| Formula | Space group | Case | Functional | Remark | Substitution energy E_sub [eV] |
|---|---|---|---|---|---|
| boron nitride | Fmm2, orthorhombic | O at the N position, biaxial ε∥ = +0.75% on (010), doping level 1/12 | rev-vdW-DF2 | - | 1.03 |
| InGaN2 | P-4m2 | Ge substituting for Ga, under -2% of biaxial strain in the (001) plane, 1 in 8 | PET-OMat-S (machine-learned potential) | - | 0.64 |
| SiGe | Cm, monoclinic | B at the Si position (site 2 of 6), site fraction 1/18 | LDA | - | 0.65 |
| lithium hydride | R3̄m, rhombohedral | Mn at the Li position, biaxial ε∥ = -2.4% on (111), doping level 1/16 | PBEsol | - | 1.60 |
| Ti₂CO₂ | I4̄m2, tetragonal | P at the C position, site fraction 1/5 | LDA | doubtful: it includes the strain energy of another functional's geometry | -1.85 |
| HfZrN₂ | P4/mmm, tetragonal | C at the N position (next to 2 Hf and 4 Zr), biaxial ε∥ = +1% on (001), doping level 1/16 | r2SCAN | doubtful: it includes the strain energy of another functional's geometry | 1.21 |
| zinc-blende aluminum antimonide | - | Zn at the Al position, site fraction 1/16 | PET-OMat-S (machine-learned potential) | - | 0.37 |
| In₃P₂As | P3̄m1, trigonal | Se at the P position, site fraction 1/8 | rSCAN | doubtful: it includes the strain energy of another functional's geometry | -1.28 |